Calculated properties

AlPO4(0001) deposited on rhombohedral MoS2(0001) was studied in r2SCAN+rVV10 with HSE06 band edges, where its valence offset (film less substrate) equals -2.84 eV and its conduction offset (film less substrate) equals 3.59 eV.

Within r2SCAN+rVV10 with HSE06 band edges, V2O5(001) deposited on BaAu2O4(100) is found to have a valence offset (film less substrate) of -1.57 eV and a conduction offset (film less substrate) of -1.74 eV.

Within r2SCAN+rVV10 with HSE06 band edges, Bi2Te3(0001) deposited on rhombohedral Ga2O3(0001) is found to have a valence offset (film less substrate) of 2.06 eV and a conduction offset (film less substrate) of -2.49 eV.

Pnma CaTiO3(001) on Pbca ZnAs(010) was studied in r2SCAN+rVV10 with HSE06 band edges, where its valence offset (film less substrate) equals -3.20 eV and its conduction offset (film less substrate) equals -0.18 eV.

Fd-3m Si(100) on R-3 Ba2BiSbO6(01-12) was studied in r2SCAN+rVV10 with HSE06 band edges, where its valence offset (film less substrate) equals 1.37 eV and its conduction offset (film less substrate) equals -0.11 eV.

AlInAs2(001) [zincblende (100)] deposited on Li3N(10-10) was studied in r2SCAN+rVV10 with HSE06 band edges (remark: this method missed its lab check), where its valence offset (film less substrate) equals 0.14 eV and its conduction offset (film less substrate) equals -0.46 eV.

Within r2SCAN+rVV10 with HSE06 band edges, F-43m GaN(111)A on 4H SiC(0001)B is found to have a valence offset (film less substrate) of -1.08 eV and a conduction offset (film less substrate) of -1.22 eV.

Within DFT-HSE06, I-42d CdSnAs2(100) on I-42d MgGeAs2(001) (remark: not checked against measurements) is found to have a valence offset (film less substrate) of 0.24 eV.

Within r2SCAN+rVV10 with HSE06 band edges, Bi2Te3(0001) deposited on Bi2In4S9(001) is found to have a valence offset (film less substrate) of 0.67 eV and a conduction offset (film less substrate) of -1.42 eV.

Within r2SCAN+rVV10 with HSE06 band edges, Te(10-10) deposited on SiO2(100) (I-42d) is found to have a valence offset (film less substrate) of 4.97 eV and a conduction offset (film less substrate) of -2.50 eV.

Within r2SCAN+rVV10 with HSE06 band edges, BaO2(110) deposited on BeF2(10-10) is found to have a valence offset (film less substrate) of 6.24 eV and a conduction offset (film less substrate) of -0.97 eV.

Cu2CdGeS4(010) deposited on Bi2Te3(0001) was studied in r2SCAN+rVV10 with HSE06 band edges, where its valence offset (film less substrate) equals -0.45 eV and its conduction offset (film less substrate) equals 1.16 eV.